PET-MAD-S 1.6 (machine-learned potential) predicts that ordered In0.5Al0.5Sn [No. 123] has an elastic stiffness c11 of 55.59 GPa, an elastic stiffness c12 of 44.33 GPa, an elastic stiffness c13 of 41.84 GPa, an elastic stiffness c33 of 49.94 GPa and an elastic stiffness c44 of 11.35 GPa.
PET-MAD-S 1.6 (machine-learned potential) gives MgScB4 [Pmma] (2 + 2 superlattice) a ΔHf of -0.57 eV/atom.
PET-OMat-S (machine-learned potential) predicts that TiPd5P [No. 123] has an elastic stiffness c44 of 59.87 GPa, a Poisson's ratio (Hill) of 0.342, a longitudinal sound velocity vl (polycrystalline) of 5.052 km/s, an aggregate shear-wave velocity VS of 2.475 km/s and a θD from the mean sound velocity of 334.0 K.
DFT (PBEsol) predicts that Zn2Ge2P3Sb [No. 5] (in the Zn2Ge2P3As lattice) (remark: doubtful) has an ε∞ (isotropic average) of 14.29 and a directionally averaged long-wavelength refractive index of 3.781.